Q: What does DFT (PBE) give for rhombohedral perovskite mercury titanate (#161)?
A: The ΔE_f is -1.8 eV/atom.

Task: estimate the r2SCAN+rVV10 result for indium trihydroxide (#8).
Answer: ΔE_f -1.3 eV/atom
Experiment gives In(OH)3 (Im-3) a formation enthalpy of -895 kJ/mol (298 K).

Q: What does r2SCAN+U+rVV10 give for InFeI4Br (#1)?
A: The ΔE_f is -0.5 eV/atom.

Task: estimate the DFT (r2SCAN) result for plumbic oxide (#62).
Answer: ΔE_f -0.9 eV/atom
Experimentally, PbO2 (β, tetragonal, P42/mnm) has a formation enthalpy of -276.6 kJ/mol (298 K).

Task: estimate the r2SCAN+rVV10 result for Hf2SrBaTe6 (#31).
Answer: ΔE_f -1.4 eV/atom

Task: estimate the DFT (PBE) result for SrZr(BO3)2 (R-3).
Answer: ΔE_f -2.9 eV/atom

Task: estimate the r2SCANh result for CuAgSiS3 (#9).
Answer: ΔE_f -0.5 eV/atom

Q: What does DFT (r2SCAN) give for VMg4O5 (#166)?
A: The ΔE_f is -2.8 eV/atom.

Task: estimate the DFT (r2SCAN) result for IrPtK2Te4 (#164).
Answer: ΔE_f -0.6 eV/atom

Q: What does r2SCAN+rVV10 give for K2HgI4 (P21)?
A: The ΔE_f is -1.1 eV/atom.
When K2HgI4 (phase not stated) is measured, the formation enthalpy is -775 kJ/mol.

Q: What does DFT (PBE) give for Al2NiYSi (#139)?
A: The ΔE_f is -0.6 eV/atom.

Q: What does DFT (PBE) give for CoNa2S2 (#72)?
A: The ΔE_f is -0.8 eV/atom.

Task: estimate the r2SCAN+U+rVV10 result for Mn2F5 (Pc).
Answer: ΔE_f -2.8 eV/atom

Task: estimate the DFT (r2SCAN) result for Sc2Zr7In (P21/m).
Answer: ΔE_f -0.1 eV/atom

Q: What does DFT (r2SCAN) give for OsK2I6 (#14)?
A: The ΔE_f is -0.7 eV/atom.

Q: What does DFT (r2SCAN) give for BeU4Si3 (#59)?
A: The ΔE_f is -0.3 eV/atom.